First-principles data

HSE06 ΔSCF on r²SCAN geometries run on m-hafnium oxide, bromine replacing oxygen, charge +3, on the O site with 3 Hf at 2.04 to 2.14 Å, atom: Br with 2 O at 2.00 to 2.06 Å and 8 Hf at 2.55 to 3.51 Å, part of the defect (remark: such values missed their lab check, which had only other elements) finished: Br 3d binding energy minus that of bromine substituting for oxygen in charge state +1 = 2.35 eV